DFT results

formula, case, method, remark, result
bare Cu(111) surface, "Cl atom (bonded to Ta) of intact adsorbed TaCl5, coverage = 1.14/nm2", r²SCAN ΔSCF on r²SCAN+rVV10 geometries, not checked against measurements, "initial-state part of the Cl 2p3/2 shift (relative to Cl bonded to Ta in gaseous TaCl5, a mean over 5 such atoms, after adding the adsorbate-free surface's work function) -0.85 eV"
bare RuAl (110) substrate, "Cl atom (bonded to Nb) of intact adsorbed NbCl5, coverage = 1.00/nm2", r²SCAN ΔSCF on r²SCAN+rVV10 geometries, "not checked against measurements; at best metastable, as a reacted form is lower", "initial-state part of the Cl 2p3/2 shift (relative to Cl bonded to Nb in gaseous NbCl5, a mean over 5 such atoms, after adding the adsorbate-free surface's work function) -1.86 eV"